Simulation summary

| compound | system | theory | result |
|---|---|---|---|
| aluminum nitride | Y_Al–Y_Al, charge -1, spin 1/2, about Cs symmetry, nucleus: Al with 4 N at 1.87 to 1.90 Å, 5.33 Å from the atom with the most spin | hybrid DFT (HSE06) | ²⁷Al quadrupolar coupling constant 2.41 MHz; EFG asymmetry parameter η 0.58; net spin within the atom's Voronoi cell 0.009 electrons; PAW-sphere s spin population of the atom 0.003 electrons; local p-channel spin population (PAW-sphere projection) 0.003 electrons; atomic d spin population ρd (PAW sphere) 0.001 electrons |
| sapphire (alumina) | point defect Mo_Al, charge 0, spin 3/2, about C3 symmetry, nucleus: Al with 6 O at 1.84 to 1.97 Å, 2.84 Å from the atom with the most spin, mean of 3 alike | PBEsol on HSE06 geometries | ²⁷Al quadrupolar coupling constant -1.83 MHz; net spin within the atom's Voronoi cell 0.007 electrons |